Simulation summary

We ran DFT (PBEsol) on polar orthorhombic (Pca21) Hf0.5Zr0.5O2 (clamped to the polar phase's (101) plane at -3% biaxial strain, in its own lowest orientation, one quasi-random Hf16Zr16O64 cell) (remark: not checked against measurements) and found that its shortest edge of the pseudocubic cell is 4.883 Å, its middle edge of the pseudocubic cell is 5.048 Å and its longest edge of the pseudocubic cell is 5.244 Å.

When a C atom (bonded to 3 H and N; one of 4 alike) of intact adsorbed Zr(NEtMe)4 on dried amorphous SiO2, with strained, exposed Si and 1.4 free OH per nm² (coverage 0.69 per nm²) is calculated with HSE06 ΔSCF on r2SCAN+rVV10 geometries (remark: its lab check passed, but had no case like this; one small patch, and a learned potential made the glass; the surface is metastable, as it has a lower form; at best metastable, as a reacted form is lower), the core-level C 1s binding energy (from the vacuum level of the adsorbate-free surface, calibrated to one measured line) is 291.11 eV.

We ran r2SCAN+rVV10 on a C atom (in C2H6In; bonded to 3 H and In; one of 2 alike) of the adsorbed product of the step O-H* + InMe3 → O-InMe2* + CH4 on GaN(0001), with OH on three in four of the top Ga atoms and H2O on the rest (coverage 0.95 per nm²) (remark: the slab has an unscreened polarization field; the surface is metastable, as it has a lower form; the product may have lower forms) and found that its bond length C-H is 1.09 Å, its bond length C-In is 2.16 Å and its height above the adsorbate-free surface's top heavy atom is 2.7 Å.

We ran r2SCAN ΔSCF on r2SCAN+rVV10 geometries on a Si atom (in C4H10NSi; bonded to N and 2 C, and to 2 Ti of the surface) of reacted SiMe2(NMe2)2 (split into C4H10NSi (on Ti), 2 × H (on Ti) and C2H6N (on Ti)) on bare Ti(0001) (coverage 0.84 per nm²) (remark: its lab check passed, but had no case like this; other products may be lower) and found that its core-level Si 2p3/2 binding energy (from the Fermi level, calibrated to one measured line) is 100.15 eV.

When gaseous MgCp(tBu) (name: (tert-butyl)(cyclopentadienyl)magnesium) is calculated with binary-encounter-Bethe (BEB) theory on G0W0 levels//ωB97X-D3(BJ) (remark: this method missed its lab check), the peak total electron-impact ionization cross section is 27.4 Å².

We ran r2SCAN+rVV10//rev-vdW-DF2 on the decomposition of surface-bound N2H4 to surface-bound NH2NH and H on Mo(321) with 3.6 coadsorbed N(CH3)2 per nm² (slab cell with a surface area of 1.11 nm²) (remark: the same calculation in rev-vdW-DF2 missed its lab check on clean surfaces' barriers) and found that its activation barrier from the adsorbed reactant is 0.46 eV, its reverse activation barrier from the separately adsorbed products is 2.09 eV and its energy of the transition state less that on the clean surface, both relative to the gas is 0.55 eV.

We ran PBEsol on HSE06 geometries on an N vacancy (charge +3; 4.0 Å into the Al0.25Ga0.75N from the interface at the Ga face (0001) of Al0.25Ga0.75N; nearest its centre are Al at 2.4 Å, Ga at 2.4 Å and Al at 2.4 Å) in a stack of Al2O3/Al0.25Ga0.75N(0001) stack (remark: atoms' shifts narrowly missed their lab check; one small model of the interface; the glass has partly ordered) and found that its initial-state Al 2p binding-energy shift caused by the defect (mean over 2 atoms 2.4 Å from the defect's centre) is 1.75 eV, its initial-state Ga 2p binding-energy shift caused by the defect (one atom 2.4 Å from the defect's centre) is 2.01 eV, its initial-state Ga 2p binding-energy shift caused by the defect (one atom 2.6 Å from the defect's centre) is 1.73 eV, its initial-state N 1s binding-energy shift caused by the defect (mean over 2 atoms 3.1 Å from the defect's centre, the 3rd highest in value of 3 sorts there) is 1.25 eV, its initial-state N 1s binding-energy shift caused by the defect (one atom 3.1 Å from the defect's centre, the 2nd highest in value of 3 sorts there) is 1.32 eV and its initial-state N 1s binding-energy shift caused by the defect (one atom 3.1 Å from the defect's centre, the highest in value of 3 sorts there) is 1.41 eV.

We ran RPBE-D3(0) on r2SCAN+rVV10 geometries on a single Ne atom on free-standing monolayer 1H-MoS2 with two S vacancies, one per face, as close together as possible (at the transition state for passing through) (remark: bonds of the sheet break open) and found that its net spin moment is 2 μB, its size of the largest atomic moment that opposes the main one (in its PAW sphere) is 0.94 μB and its size of the largest atomic moment (in its PAW sphere) is 1.38 μB.